Computed values

## Ta2NbCo9 (P-3m1), -1.5% uniaxial strain along [11-20]
r²SCAN results
volume: 11.6 Å3/atom

## Ca6Au14NiGe7 (Pm)
PBE results
cell length a: 9.499 Å
unit cell dimension b: 4.452 Å
lattice constant c: 13.46 Å
β (conventional cell): 91.20 degrees

## Ti2SnO6 (C2)
PBEsol results
volume: 18.8 Å3/atom

## LiBiCl4 (C2/m)
HSE06@PBE results
calculated smallest direct gap: 4.032 eV

## Sc2AlBi3 (P-6m2)
PBEsol results
volume: 26.6 Å3/atom

## Li4AgInSn2 (R-3m)
SCAN results
average DOS within approximately ±0.2 eV of the Fermi level: 0.313 states/eV per atom

## KBiHf2O6 (Amm2)
PET-OMAD-S (machine-learned potential) results
volume: 14.0 Å3/atom

## Ga2S2Te (I41md)
r²SCAN+D3(BJ) results
ΔEf: -0.73 eV per atom